Nb<sub>2</sub>RhAl<sub>3</sub> (space group No. 194), neutral V<sub>Nb</sub> defect, 36-atom supercell by r²SCAN+SOC => electronic density of states near the Fermi level (within about 0.4 eV) 0.570 states/eV per atom
Y<sub>4</sub>PtGa<sub>3</sub> (space group No. 1) by HSE06 => electronic density of states near the Fermi level (within about 0.4 eV) 0.550 states/eV per atom
SrPtZn (space group No. 129) by LDA => electronic density of states near the Fermi level (within about 0.4 eV) 0.376 states/eV per atom
ZrFe<sub>4</sub>Si<sub>2</sub> (space group No. 136) by rMS-RPBEl => electronic density of states near the Fermi level (within about 0.4 eV) 0.704 states/eV per atom, spin polarization P close to the Fermi level -7.42 %, maximum local spin moment 1.063 μ_B
Ca<sub>4</sub>RhPd<sub>3</sub> (space group No. 123), neutral Rh<sub>Ca</sub> defect, 32-atom supercell by PBEsol => electronic density of states near the Fermi level (within about 0.4 eV) 0.533 states/eV per atom
LuCo<sub>3</sub>B<sub>2</sub> (space group No. 191) by HSE06 => electronic density of states near the Fermi level (within about 0.4 eV) 0.312 states/eV per atom
AgTi$_{2}$ZrN (space group P4/mmm), neutral antisite titanium on the silver sublattice, 30-atom cell by PBEsol => electronic density of states near the Fermi level (within about 0.4 eV) 0.843 states/eV per atom
cubic Laves phase YbRh<sub>2</sub>, neutral V<sub>Yb</sub> defect, 24-atom supercell by r²SCAN+SOC (remark: 4f moments left out) => electronic density of states near the Fermi level (within about 0.4 eV) 1.026 states/eV per atom, maximum local spin moment 0.201 μ_B, largest absolute orbital contribution to an atom's magnetic moment 0.027 μ_B
MoCr2 (space group P63/mmc) by PBEsol => electronic density of states near the Fermi level (within about 0.4 eV) 1.335 states/eV per atom
Zr<sub>4</sub>Zn<sub>3</sub>Al (space group No. 123) by r2SCAN => electronic density of states near the Fermi level (within about 0.4 eV) 0.669 states/eV per atom
Sc<sub>8</sub>As<sub>3</sub>SeS<sub>4</sub> (space group No. 166) by PBEsol => electronic density of states near the Fermi level (within about 0.4 eV) 0.407 states/eV per atom
gamma-Nb4N3 (space group I4/mmm), Mg substituting for Nb (4-fold site), 1 in 20 by r²SCAN+SOC => electronic density of states near the Fermi level (within about 0.4 eV) 0.379 states/eV per atom
SrCaGaSi (space group No. 38), Na<sub>Ca</sub> defect, 1 out of 7 by r²SCAN+SOC => electronic density of states near the Fermi level (within about 0.4 eV) 0.364 states/eV per atom
Cs2ZnF5 (space group P4/mmm) by LDA (remark: doubtful: the average over energy may be far from the value at the Fermi level itself, and can even change the other way) => electronic density of states near the Fermi level (within about 0.4 eV) 0.878 states/eV per atom
Ca<sub>3</sub>Pd<sub>4</sub>Bi<sub>2</sub> (space group No. 12), neutral V<sub>Pd</sub> defect (10-fold site), 36-atom supercell by PBEsol => electronic density of states near the Fermi level (within about 0.4 eV) 0.384 states/eV per atom
RuNi<sub>3</sub>Al<sub>4</sub> (space group No. 123), Cu<sub>Ni</sub> defect (next to 8 Al and 6 Ni), 1 out of 12 by r2SCAN => electronic density of states near the Fermi level (within about 0.4 eV) 0.434 states/eV per atom
V<sub>2</sub>MnCo<sub>9</sub> (space group No. 123), Fe<sub>Co</sub> defect (site 1 of 4), 5.56% Fe substitution by PBEsol (remark: doubtful) => electronic density of states near the Fermi level (within about 0.4 eV) 1.158 states/eV per atom, spin polarization P close to the Fermi level 21.53 %, total spin magnetic moment of the cell 0.524 μ_B, maximum local spin moment 1.913 μ_B
CaLaZnIn (space group No. 216) by PBEsol => electronic density of states near the Fermi level (within about 0.4 eV) 0.620 states/eV per atom
TiNb2As (space group P1), neutral Nb vacancy (14-fold site), 32-atom cell by PBEsol (remark: doubtful: it relaxed to a cell whose proportions differ from the given one's by over 8%) => electronic density of states near the Fermi level (within about 0.4 eV) 0.873 states/eV per atom
Y<sub>2</sub>CoPtC (space group No. 123), Zn<sub>Co</sub> defect, 1 out of 6 by HSE12 => electronic density of states near the Fermi level (within about 0.4 eV) 0.356 states/eV per atom
Ti<sub>9</sub>NbZn<sub>2</sub> (space group No. 123), Mg<sub>Ti</sub> defect (site 2 of 4), 1 out of 18 by r²SCAN+SOC => electronic density of states near the Fermi level (within about 0.4 eV) 1.200 states/eV per atom
Pt<sub>6</sub>PdSn (space group No. 123) by PBEsol => electronic density of states near the Fermi level (within about 0.4 eV) 0.994 states/eV per atom
Ba<sub>8</sub>Pt<sub>2</sub>Pd<sub>3</sub> (space group No. 12), neutral Pd<sub>Pt</sub> defect, 26-atom supercell by PBEsol => electronic density of states near the Fermi level (within about 0.4 eV) 0.523 states/eV per atom
RhAl<sub>6</sub>Ge<sub>2</sub> (space group No. 157), neutral Rh<sub>Ge</sub> defect, 54-atom supercell by HISS => electronic density of states near the Fermi level (within about 0.4 eV) 0.211 states/eV per atom